Simulation summary

According to r2SCAN meta-GGA, an unsupported 0.73-nm-thick nanosheet with (111) faces, made of Mo (molybdenum) (space group Im-3m, cubic) (8 monolayers, 300 K, transport along [1-21]) (remark: not checked against measurements) has a ballistic Landauer conductance per width of 7.26 G₀/nm, a ballistic conductance per unit area of 0.772 ×10¹⁵ S/m², a ballistic conductance per unit area normalised by its bulk value of 0.648 and a σ/σ$_{bulk}$ in the constant relaxation time approximation with τ = τ$_{bulk}$ of 0.260. At the r2SCAN meta-GGA level, LiNbO$_{3}$ (lithium niobate) (space group R3c, rhombohedral) (LiNbO$_{3}$-type, (01-12)[0-111] shear, other stress components relaxed) shows a G (small strain) of 78 GPa.